DFT results

## trigonal CdMgZn₂S₄ (space group P3m1, no. 156), neutral Va(Mg), calculated in a cell of 32 atoms
LDA results
remark: doubtful: the moment doesn't fit the electron count, so bands are partly filled on this k-mesh
total spin moment per cell: 1.378 μ_B
highest spin moment of any atom: 0.165 μ_B

## tetragonal HfZrGeSiO₈ (space group I4̄, no. 82)
PBEsol results
enthalpy of mixing ΔH_mix from the I4̄ end members Hf₂GeSiO₈ and Zr₂GeSiO₈: 0.441 meV/atom